[HSE] indium gallium zinc oxide (InGaZnO4) (P2/m), O-site P, with an ordered cation distribution, O site with local environment 2 Ga + 2 Zn, mean neighbour distance 2.03 Å, net spin moment 1 μB when the charge is 0 and 0 μB when it is -1, in a metastable geometry when it is -1 (remark: one charge is never the lowest (negative U)): ΔQ (0/-1) = 5.14 amu^½ Å, maximum ionic displacement between the 0 and -1 charge states = 0.41 Å